Simulation summary

formula, symmetry, system, theory, remark, result
BiPd, "P63/mmc, no. 194", r2SCAN structure, r²SCAN, -, "(ρ₀λ)_a, constant mean free path 9.88 ×10⁻¹⁶ Ω m²; ρ₀λ product along c (constant mean free path approximation) 11.9 ×10⁻¹⁶ Ω m²; product of bulk resistivity and electron mean free path ρ0λ (constant λ, conductivity averaged over directions) 10.5 ×10⁻¹⁶ Ω m²"
surface step TiBr4* + AlI2* → AlBrI2* + TiBr3* on the aluminum-terminated (110) face of Al3Ti, -, -, rev-vdW-DF2, this method puts whole depositions too far uphill; the program warned about an electronic state, ΔrE for separately adsorbed species 0.14 eV
cod adsorbed on Ir(111), -, "cod: 1,5-cyclooctadiene", r2SCAN+rVV10//rev-vdW-DF2, the same calculation in rev-vdW-DF2 missed its lab check on binding energies, harmonic Gibbs free energy of adsorption at 10 Pa and 200 °C -1.10 eV; harmonic Gibbs free energy of adsorption at 10 Pa and 300 °C -0.80 eV; harmonic Gibbs free energy of adsorption at 10 Pa and 400 °C -0.49 eV
the gas-phase reaction Al(Me-amd)(C2H5)2 → Al(Me-amd)(C2H5)(CH2) + CH3, -, "Me-amd: N,N'-dimethylacetamidinate", ωB97M-V//PBE0-D3(BJ), not checked against measurements, ΔH_298K of reaction 351.3 kJ/mol
the gas-phase reaction SnH3Et → SnH3 + Et, -, -, CCSD(T)//PBE0-D3(BJ), -, enthalpy of bond dissociation at 298 K 271.9 kJ/mol
La3Ni4Si4, "Immm, no. 71", "r2SCAN structure, axes a < b < c", LAK, -, G/A (ballistic) across (001) 0.322 ×10¹⁵ S/m²; G/A (ballistic) across (100) 0.547 ×10¹⁵ S/m²; G/A (ballistic) across (010) 0.477 ×10¹⁵ S/m²; G/A (ballistic) across (110) 0.506 ×10¹⁵ S/m²; G/A (ballistic) across (101) 0.543 ×10¹⁵ S/m²; G/A (ballistic) across (011) 0.476 ×10¹⁵ S/m²
hydrolysis of the Y–O bond in the Y2O3 cluster model Y(OH)F(H2O)-OY(OH)2(H2O) by H2O in aqueous solution, -, "3 further explicit waters, in pure water, hydrolysis", ωB97M-V/C-PCM//B3LYP-D4, "this method missed its lab check; the metal has fewer neighbors than in many solids, so may react far more easily than its film; the metal may hold too few waters; ωB97M-V's barriers on metals are below measured ones; forms with a further bridge, which can be much lower, were left out", activation free energy at 25 °C (largest rise from the reactants or any earlier minimum) 67.3 kJ/mol; log10 of the per-bond transition state theory rate in s⁻¹ at 25 °C in pure H2O 1.0
"amorphous mixed oxide of indium, gallium and zinc in the atomic proportions 3:1:1", -, "Zn atom (neighbours O at 1.92, 1.98 and 2.00 Å; H at 1.68 Å; nearest metal In at 2.79 Å; 1.68 Å from the defect) at interstitial H (charge -1; as H on metal; nearest metals Zn at 1.7 Å, In at 1.9 Å, Zn at 2.5 Å, Ga at 3.0 Å and In at 3.1 Å)", r2SCAN ΔSCF, "not checked against measurements; a learned potential made the glass; usually not the lowest form at this charge; without the cell's charged background, about 0.2 eV higher per unit of positive charge", "Zn 2p chemical shift in binding energy, referenced to the average of all Zn sites in the defect-free film 0.20 eV"
cleavage of the TaH3–H bond in gas-phase TaH4, -, -, CCSD(T)//ωB97X-D3(BJ), not checked against measurements, dissociation energy at 0 K 3.00 eV
Ni2Si, "Pnma, no. 62", "randomly distributed Si_Ni substitutional defects, 3.1 per 100 lattice sites, or 5% of the Ni sites", GGA-PBEsol, -, N(EF) 0.45 states/(eV atom)
peroxide defect formed by hole self-trapping (charge state +2) in amorphous In-Ga-Zn-O (In:Ga:Zn = 4:2:3), -, "on atoms within a few Å of an O site at the top of the valence band, originally bonded to Zn at 1.93 Å, Zn at 2.02 Å, In at 2.06 Å, Fermi level at the conduction band minimum, against the perfect film", r²SCAN, "a learned potential made the glass; not checked against measurements, and a related check on crystals missed; one site in one model; the holes would rather be in the valence band", energy of formation for charge state +2 2.48 eV
a-Al2O3 with an OH site density of 7.2 sites/nm², -, "reaction [C4H9O3P]H* + Mo(NtBu)2(NMe2)2 → [C4H9O3P]Mo(NtBu)2(NMe2)* + HNMe2 (Mo(NtBu)2(NMe2)2 = bis(tert-butylimido)bis(dimethylamido)molybdenum) at a full inhibitor layer of butylphosphonic acid (bound by BuPO3H2 + OH* → PC4H10O3* + H2O; 5.4 per nm²), 1.11 nm² cell, gas at 10 Pa", transition-state theory on optB88-vdW//r2SCAN+rVV10, not checked against measurements; one patch of a glass that a learned potential made; the reference layer relaxed to a lower form; the slab has a lower form; with estimated vibrations, "base-10 logarithm of the reactive sticking coefficient, 250 °C -7.7"